Computed values

GFN1-xTB (tight binding) predicts that Al4GaP5 (I-4) has an average volume per atom of 21.6 Å^3/atom.

BLYP gives Sc2IrCoGa4 (Amm2) (+1% biaxial strain in the (001) plane) an average DOS within approximately ±0.2 eV of the Fermi level of 0.688 states/eV per atom.